rSCAN gives PtNiSi2 (space group Pmn2_1, #31) (remark: doubtful: it includes the strain energy of another functional's geometry) a formation energy of -0.55 eV per atom.

r2SCAN gives BaSrBiVO6 (space group R3) a formation energy of -2.51 eV per atom.

HSE06 gives ZnV2O6 (space group Amm2) a formation energy of -2.17 eV per atom.

PBEsol+D3(BJ) predicts that CdHgSe2 (space group P3m1, #156) (remark: doubtful: it includes the strain energy of another functional's geometry) has a formation energy of -0.28 eV per atom.

vdW-DF2 gives half-Heusler ZrPdGe a formation energy of -0.63 eV per atom.

r2SCAN predicts that Ca2Ir2AlSi (space group P4mm) has a formation energy of -0.81 eV per atom.

OFR2 predicts that SrPtAs (space group I4_1md, #109) (remark: doubtful: it includes the strain energy of another functional's geometry) has a formation energy of -1.08 eV per atom.

LDA predicts that BaZnGa2Mg (space group I-4m2) has a formation energy of -0.34 eV per atom.

LDA predicts that YCuZnAl2 (space group I4mm, #107) has a formation energy of -0.47 eV per atom.

r2SCAN predicts that InTi2C (space group R3m, #160) has a formation energy of -0.80 eV per atom.

SCAN gives Sn2Si (space group P3m1, #156) (remark: doubtful: it includes the strain energy of another functional's geometry) a formation energy of 0.16 eV per atom.

LDA predicts that Cs3RbPd2Te2Se2 (space group P1) (remark: doubtful: it includes the strain energy of another functional's geometry) has a formation energy of -0.85 eV per atom.

vdW-DF-cx gives BaPt2Li4 (space group I4/mmm, #139) a formation energy of -0.31 eV per atom.

PET-OMAD-S (machine-learned potential) gives WNbGe2 (space group P-6m2, #187) a formation energy of -0.12 eV per atom.

r2SCAN predicts that Cd3SbBrCl2 (space group Pm, #6) has a formation energy of -0.83 eV per atom.

r2SCAN gives YPdLi4 (space group F-43m, #216) a formation energy of -0.07 eV per atom.

r²SCAN+D3(BJ)-ATM gives Al4GaP3Se3 (space group Pmm2) a formation energy of -0.81 eV per atom.

HSE06 gives GaBi (space group P4/nmm, #129) (remark: doubtful: it includes the strain energy of another functional's geometry) a formation energy of 0.04 eV per atom.

LDA predicts that OsRuFe2P8 (space group C2/m) (remark: doubtful: it includes the strain energy of another functional's geometry) has a formation energy of -0.66 eV per atom.

PET-OMat-S (machine-learned potential) gives Mg3Ag2Zn (space group Cmmm, #65) a formation energy of -0.19 eV per atom.

r2SCAN predicts that VIr2Ga (space group Fm-3m, #225) has a formation energy of -0.47 eV per atom.

r2SCAN predicts that Cd2Mg5O7 (space group R3m, #160) has a formation energy of -2.32 eV per atom.

LDA predicts that La2CuGe (space group Fm-3m) has a formation energy of -0.44 eV per atom.

HSE06 gives LaScSb (space group I4/mmm, #139) (remark: doubtful: it includes the strain energy of another functional's geometry) a formation energy of -1.04 eV per atom.